Calculated properties

gaseous InH(NH2), name: amidohydridoindium
functional: G0W0@ωB97X-D3(BJ)//ωB97X-D3(BJ)
remark: not checked against measurements
binding energy of occupied level 1, counted from the highest, with levels of like energy grouped: 7.8 eV
binding energy of occupied level 2, counted from the highest, with levels of like energy grouped: 9.3 eV
binding energy of occupied level 3, counted from the highest, with levels of like energy grouped: 10.9 eV
binding energy of occupied level 4, counted from the highest, with levels of like energy grouped: 11.6 eV
binding energy of occupied level 5, counted from the highest, with levels of like energy grouped: 13.8 eV
binding energy of occupied level 6, counted from the highest, with levels of like energy grouped: 14.4 eV

gaseous GaBr3(NCMe), name: (acetonitrile)tribromogallium
functional: G0W0@ωB97X-D3(BJ)//ωB97X-D3(BJ)
binding energy of occupied level 1, counted from the highest, with levels of like energy grouped: 9.9 eV

gaseous MoOCl3, name: trichlorooxomolybdenum
functional: G0W0@ωB97X-D3(BJ)//ωB97X-D3(BJ)
remark: not checked against measurements
binding energy of occupied level 1, counted from the highest, with levels of like energy grouped: 9.2 eV
binding energy of occupied level 2, counted from the highest, with levels of like energy grouped: 11.8 eV
binding energy of occupied level 3, counted from the highest, with levels of like energy grouped: 12.0 eV
binding energy of occupied level 4, counted from the highest, with levels of like energy grouped: 12.1 eV
binding energy of occupied level 5, counted from the highest, with levels of like energy grouped: 12.3 eV
binding energy of occupied level 6, counted from the highest, with levels of like energy grouped: 12.8 eV

gaseous IrCp(CO)(PH3), name: carbonyl(cyclopentadienyl)(phosphine)iridium
functional: G0W0@ωB97X-D3(BJ)//ωB97X-D3(BJ)
remark: not checked against measurements
binding energy of occupied level 1, counted from the highest, with levels of like energy grouped: 6.9 eV
binding energy of occupied level 2, counted from the highest, with levels of like energy grouped: 7.7 eV
binding energy of occupied level 3, counted from the highest, with levels of like energy grouped: 8.5 eV
binding energy of occupied level 4, counted from the highest, with levels of like energy grouped: 9.4 eV
binding energy of occupied level 5, counted from the highest, with levels of like energy grouped: 9.6 eV
binding energy of occupied level 6, counted from the highest, with levels of like energy grouped: 10.3 eV

gaseous BBr2I, name: dibromoiodoborane
functional: G0W0@ωB97X-D3(BJ)//ωB97X-D3(BJ)
binding energy of occupied level 1, counted from the highest, with levels of like energy grouped: 10.0 eV
binding energy of occupied level 2, counted from the highest, with levels of like energy grouped: 10.4 eV
binding energy of occupied level 3, counted from the highest, with levels of like energy grouped: 11.1 eV
binding energy of occupied level 4, counted from the highest, with levels of like energy grouped: 12.7 eV
binding energy of occupied level 5, counted from the highest, with levels of like energy grouped: 13.6 eV
binding energy of occupied level 6, counted from the highest, with levels of like energy grouped: 14.1 eV

gaseous IrF3Cl, name: chlorotrifluoroiridium
functional: G0W0@ωB97X-D3(BJ)//ωB97X-D3(BJ)
remark: not checked against measurements
binding energy of occupied level 1, counted from the highest, with levels of like energy grouped: 11.9 eV
binding energy of occupied level 2, counted from the highest, with levels of like energy grouped: 12.1 eV
binding energy of occupied level 3, counted from the highest, with levels of like energy grouped: 12.2 eV
binding energy of occupied level 4, counted from the highest, with levels of like energy grouped: 12.7 eV
binding energy of occupied level 5, counted from the highest, with levels of like energy grouped: 12.8 eV
binding energy of occupied level 6, counted from the highest, with levels of like energy grouped: 13.0 eV

gaseous MeCHO, name: acetaldehyde
functional: G0W0@ωB97X-D3(BJ)//ωB97X-D3(BJ)
binding energy of occupied level 1, counted from the highest, with levels of like energy grouped: 10.4 eV
binding energy of occupied level 2, counted from the highest, with levels of like energy grouped: 13.5 eV
binding energy of occupied level 3, counted from the highest, with levels of like energy grouped: 14.6 eV
binding energy of occupied level 4, counted from the highest, with levels of like energy grouped: 15.6 eV
binding energy of occupied level 5, counted from the highest, with levels of like energy grouped: 15.8 eV
binding energy of occupied level 6, counted from the highest, with levels of like energy grouped: 16.8 eV

gaseous AlMeI, name: iodo(methyl)aluminium
functional: G0W0@ωB97X-D3(BJ)//ωB97X-D3(BJ)
remark: not checked against measurements
binding energy of occupied level 1, counted from the highest, with levels of like energy grouped: 7.9 eV
binding energy of occupied level 2, counted from the highest, with levels of like energy grouped: 9.9 eV
binding energy of occupied level 3, counted from the highest, with levels of like energy grouped: 10.0 eV
binding energy of occupied level 4, counted from the highest, with levels of like energy grouped: 10.6 eV
binding energy of occupied level 5, counted from the highest, with levels of like energy grouped: 11.1 eV
binding energy of occupied level 6, counted from the highest, with levels of like energy grouped: 12.8 eV

gaseous TaF3Cl, name: chlorotrifluorotantalum
functional: G0W0@ωB97X-D3(BJ)//ωB97X-D3(BJ)
remark: not checked against measurements
binding energy of occupied level 1, counted from the highest, with levels of like energy grouped: 8.6 eV
binding energy of occupied level 2, counted from the highest, with levels of like energy grouped: 12.8 eV
binding energy of occupied level 3, counted from the highest, with levels of like energy grouped: 13.0 eV
binding energy of occupied level 4, counted from the highest, with levels of like energy grouped: 14.0 eV
binding energy of occupied level 5, counted from the highest, with levels of like energy grouped: 15.4 eV
binding energy of occupied level 6, counted from the highest, with levels of like energy grouped: 15.7 eV

gaseous GeHMeCl2, name: dichloro(methyl)germane
functional: G0W0@ωB97X-D3(BJ)//ωB97X-D3(BJ)
binding energy of occupied level 1, counted from the highest, with levels of like energy grouped: 11.3 eV
binding energy of occupied level 2, counted from the highest, with levels of like energy grouped: 11.6 eV
binding energy of occupied level 3, counted from the highest, with levels of like energy grouped: 12.0 eV
binding energy of occupied level 4, counted from the highest, with levels of like energy grouped: 13.4 eV
binding energy of occupied level 5, counted from the highest, with levels of like energy grouped: 13.6 eV
binding energy of occupied level 6, counted from the highest, with levels of like energy grouped: 15.3 eV

gaseous ZrCl3Br, name: bromotrichlorozirconium
functional: G0W0@ωB97X-D3(BJ)//ωB97X-D3(BJ)
remark: not checked against measurements
binding energy of occupied level 1, counted from the highest, with levels of like energy grouped: 11.4 eV
binding energy of occupied level 2, counted from the highest, with levels of like energy grouped: 12.1 eV
binding energy of occupied level 3, counted from the highest, with levels of like energy grouped: 12.5 eV
binding energy of occupied level 4, counted from the highest, with levels of like energy grouped: 13.1 eV
binding energy of occupied level 5, counted from the highest, with levels of like energy grouped: 13.6 eV
binding energy of occupied level 6, counted from the highest, with levels of like energy grouped: 23.9 eV

gaseous pyridazine
functional: G0W0@ωB97X-D3(BJ)//ωB97X-D3(BJ)
binding energy of occupied level 1, counted from the highest, with levels of like energy grouped: 9.4 eV
binding energy of occupied level 2, counted from the highest, with levels of like energy grouped: 10.7 eV
binding energy of occupied level 3, counted from the highest, with levels of like energy grouped: 11.1 eV
binding energy of occupied level 4, counted from the highest, with levels of like energy grouped: 11.6 eV
binding energy of occupied level 5, counted from the highest, with levels of like energy grouped: 14.6 eV
binding energy of occupied level 6, counted from the highest, with levels of like energy grouped: 14.6 eV

gaseous Pd(CO)4, name: tetracarbonylpalladium
functional: G0W0@ωB97X-D3(BJ)//ωB97X-D3(BJ)
remark: not checked against measurements
binding energy of occupied level 1, counted from the highest, with levels of like energy grouped: 8.9 eV
binding energy of occupied level 2, counted from the highest, with levels of like energy grouped: 10.6 eV
binding energy of occupied level 3, counted from the highest, with levels of like energy grouped: 15.4 eV
binding energy of occupied level 4, counted from the highest, with levels of like energy grouped: 16.2 eV
binding energy of occupied level 5, counted from the highest, with levels of like energy grouped: 16.4 eV
binding energy of occupied level 6, counted from the highest, with levels of like energy grouped: 19.4 eV

gaseous AlCl2(OEt), name: dichloro(ethoxo)aluminium
functional: G0W0@ωB97X-D3(BJ)//ωB97X-D3(BJ)
binding energy of occupied level 1, counted from the highest, with levels of like energy grouped: 11.3 eV

gaseous SiF(OMe)2, name: fluorodimethoxosilicon
functional: G0W0@ωB97X-D3(BJ)//ωB97X-D3(BJ)
remark: not checked against measurements
binding energy of occupied level 1, counted from the highest, with levels of like energy grouped: 8.7 eV
binding energy of occupied level 2, counted from the highest, with levels of like energy grouped: 11.5 eV
binding energy of occupied level 3, counted from the highest, with levels of like energy grouped: 12.0 eV
binding energy of occupied level 4, counted from the highest, with levels of like energy grouped: 12.3 eV
binding energy of occupied level 5, counted from the highest, with levels of like energy grouped: 12.5 eV
binding energy of occupied level 6, counted from the highest, with levels of like energy grouped: 12.9 eV

gaseous Sb(SiH3), name: (silyl)antimony
functional: G0W0@ωB97X-D3(BJ)//ωB97X-D3(BJ)
remark: not checked against measurements
binding energy of occupied level 1, counted from the highest, with levels of like energy grouped: 8.7 eV
binding energy of occupied level 2, counted from the highest, with levels of like energy grouped: 9.4 eV
binding energy of occupied level 3, counted from the highest, with levels of like energy grouped: 10.0 eV
binding energy of occupied level 4, counted from the highest, with levels of like energy grouped: 12.7 eV
binding energy of occupied level 5, counted from the highest, with levels of like energy grouped: 15.1 eV
binding energy of occupied level 6, counted from the highest, with levels of like energy grouped: 16.6 eV

gaseous ScH2(NH2), name: amidodihydridoscandium
functional: G0W0@ωB97X-D3(BJ)//ωB97X-D3(BJ)
remark: not checked against measurements
binding energy of occupied level 1, counted from the highest, with levels of like energy grouped: 9.6 eV
binding energy of occupied level 2, counted from the highest, with levels of like energy grouped: 10.1 eV
binding energy of occupied level 3, counted from the highest, with levels of like energy grouped: 10.4 eV
binding energy of occupied level 4, counted from the highest, with levels of like energy grouped: 13.1 eV
binding energy of occupied level 5, counted from the highest, with levels of like energy grouped: 16.3 eV
binding energy of occupied level 6, counted from the highest, with levels of like energy grouped: 25.9 eV

gaseous CuH, name: copper monohydride
functional: G0W0@ωB97X-D3(BJ)//ωB97X-D3(BJ)
remark: not checked against measurements
binding energy of occupied level 1, counted from the highest, with levels of like energy grouped: 9.0 eV
binding energy of occupied level 2, counted from the highest, with levels of like energy grouped: 10.4 eV
binding energy of occupied level 3, counted from the highest, with levels of like energy grouped: 11.6 eV

gaseous P(NMe2)3, name: tris(dimethylamino)phosphine
functional: G0W0@ωB97X-D3(BJ)//ωB97X-D3(BJ)
binding energy of occupied level 1, counted from the highest, with levels of like energy grouped: 7.8 eV
binding energy of occupied level 2, counted from the highest, with levels of like energy grouped: 8.1 eV
binding energy of occupied level 3, counted from the highest, with levels of like energy grouped: 9.2 eV
binding energy of occupied level 4, counted from the highest, with levels of like energy grouped: 10.2 eV
binding energy of occupied level 5, counted from the highest, with levels of like energy grouped: 12.2 eV
binding energy of occupied level 6, counted from the highest, with levels of like energy grouped: 12.7 eV

gaseous GeMe2, name: dimethylgermanium
functional: G0W0@ωB97X-D3(BJ)//ωB97X-D3(BJ)
remark: a structure keeps a stray imaginary mode
binding energy of occupied level 1, counted from the highest, with levels of like energy grouped: 8.4 eV
binding energy of occupied level 2, counted from the highest, with levels of like energy grouped: 10.4 eV
binding energy of occupied level 3, counted from the highest, with levels of like energy grouped: 13.8 eV
binding energy of occupied level 4, counted from the highest, with levels of like energy grouped: 14.4 eV
binding energy of occupied level 5, counted from the highest, with levels of like energy grouped: 15.7 eV

gaseous AsH2(SiMe3), name: (trimethylsilyl)arsine
functional: G0W0@ωB97X-D3(BJ)//ωB97X-D3(BJ)
binding energy of occupied level 1, counted from the highest, with levels of like energy grouped: 9.1 eV
binding energy of occupied level 2, counted from the highest, with levels of like energy grouped: 10.6 eV
binding energy of occupied level 3, counted from the highest, with levels of like energy grouped: 11.1 eV
binding energy of occupied level 4, counted from the highest, with levels of like energy grouped: 11.4 eV
binding energy of occupied level 5, counted from the highest, with levels of like energy grouped: 12.6 eV
binding energy of occupied level 6, counted from the highest, with levels of like energy grouped: 13.7 eV

gaseous B(vinyl)2, name: divinylboron
functional: G0W0@ωB97X-D3(BJ)//ωB97X-D3(BJ)
remark: not checked against measurements
binding energy of occupied level 1, counted from the highest, with levels of like energy grouped: 6.5 eV
binding energy of occupied level 2, counted from the highest, with levels of like energy grouped: 9.8 eV
binding energy of occupied level 3, counted from the highest, with levels of like energy grouped: 10.3 eV
binding energy of occupied level 4, counted from the highest, with levels of like energy grouped: 10.9 eV
binding energy of occupied level 5, counted from the highest, with levels of like energy grouped: 11.4 eV
binding energy of occupied level 6, counted from the highest, with levels of like energy grouped: 12.5 eV

gaseous SnH3(hmds), name: (bis(trimethylsilyl)amido)trihydridotin
functional: G0W0@ωB97X-D3(BJ)//ωB97X-D3(BJ)
binding energy of occupied level 1, counted from the highest, with levels of like energy grouped: 8.9 eV

gaseous MoCl2(PMe3), name: dichloro(trimethylphosphine)molybdenum
functional: G0W0@ωB97X-D3(BJ)//ωB97X-D3(BJ)
remark: not checked against measurements
binding energy of occupied level 1, counted from the highest, with levels of like energy grouped: 7.4 eV
binding energy of occupied level 2, counted from the highest, with levels of like energy grouped: 7.6 eV
binding energy of occupied level 3, counted from the highest, with levels of like energy grouped: 8.3 eV
binding energy of occupied level 4, counted from the highest, with levels of like energy grouped: 8.7 eV
binding energy of occupied level 5, counted from the highest, with levels of like energy grouped: 10.4 eV
binding energy of occupied level 6, counted from the highest, with levels of like energy grouped: 10.7 eV